First-principles data

Mg2YAu (Cmcm), (010) surface, 15.2 Å film by HSE06 => work function 2.9 eV
NpS (Fm-3m), (001) surface, 8.1 Å film by PBEsol => work function 2.9 eV
NbPd, (100) thin film, thickness ≈ 9 Å, indices referred to the ordered cell by PBEsol => work function 4.5 eV
TlCdF2Br (P4mm), free-standing 2D crystal, 3L by EV93 (remark: doubtful) => work function 1.9 eV
Sc2Ni6Si (110) (C2/m), 8.6 Å slab by PBEsol => work function 3.8 eV
Co3Ga2Al (110) (P4/mmm), 8.0 Å slab by r²SCAN => work function 4.9 eV
Ba2Pb (001) (Pnma), 5.3 Å slab by HSE06 => work function 1.8 eV
U2N2Te (101) (I4/mmm), 7.3 Å slab by PBEsol => work function 2.2 eV
Ba6IrO2 (010) (C2/m), 4.4 Å slab by PBEsol => work function 2.2 eV
ScPt2Si (110) (Cmcm), 6.9 Å slab by LDA => work function 5.3 eV
Ta2V2CN3 (11-20) (P3m1), 7.8 Å slab by HSE12 => work function 3.8 eV
NbGe (P213), (001) surface, 15.3 Å film by PBEsol => work function 4.2 eV
CaMgAuIn (C2/m), (110) surface, 8.2 Å film by r²SCAN => work function 3.8 eV
NbPt2Pd6 (001) (C2/m), 5.9 Å slab by r²SCAN => work function 5.0 eV
YTaIr2Sb2 (010) (Pmn21), 9.0 Å slab by SCAN+rVV10 => work function 3.6 eV
TiMo2Al (110) (F-43m), 11.0 Å slab by WC => work function 4.6 eV
GaAl3N3Sb, neutral vacancy on the Sb sublattice in a sheet, 32 atoms/cell by r²SCAN (remark: doubtful) => work function 4.4 eV
TaRh2Al (100) (I4/mmm), 6.1 Å slab by r²SCAN => work function 4.6 eV
FeCo8 (I4/mmm), (100) surface, 7.4 Å film by PBEsol => work function 4.5 eV
Nb8Rh (I4/mmm), (110) surface, 20.5 Å film by PBEsol => work function 4.6 eV
Ba2InO4 (001) (I4/mmm), 13.1 Å slab by PBEsol => work function 4.1 eV
AuZn2Ga, (110) thin film, thickness ≈ 7 Å, Ni substituted for the outermost Au by HSE06 => work function 4.4 eV
YTaN2 (11-20) (P63/mmc), 4.7 Å slab by r²SCAN => work function 3.3 eV
La3PAs2 (001) (Immm), 19.3 Å slab by LDA => work function 3.7 eV